According to transition-state theory on RPBE with r2SCAN+rVV10's prefactor, an individual Pt adatom at the Al(111) B-step with triangular microfacets (remark: the same calculation in r2SCAN+rVV10 missed its lab check on barriers; the adatom is metastable, as it's lower once it enters or rearranges the surface; the prefactor is assumed, and may be tenfold off; only a scale, as the barrier is under 3 kT) has a rate per path of descending the step by exchange (100 °C) of 1.9e+11 s⁻¹, a rate per path of descending the step by exchange (250 °C) of 3.8e+11 s⁻¹ and a rate per path of descending the step by exchange (400 °C) of 5.7e+11 s⁻¹. At the transition-state theory on RPBE with r2SCAN+rVV10's prefactor level, a single aluminum adatom at a close-packed step of Ag(100) (remark: the same calculation in r2SCAN+rVV10 missed its lab check on barriers; the prefactor is assumed, and may be tenfold off) shows a rate per path of descending the step by exchange (25 °C) of 2.6e+10 s⁻¹, a rate per path of descending the step by exchange (100 °C) of 7.9e+10 s⁻¹ and a rate per path of descending the step by exchange (250 °C) of 2.8e+11 s⁻¹.